[PBEsol] Pt2Nb2S6TeSe (space group Cm): lattice constant a = 11.34 Å, lattice constant b = 7.005 Å, lattice constant c = 8.069 Å, density = 6.876 g/cm³, mean distance to the nearest neighbour = 2.419 Å, β of the conventional cell = 132.7 °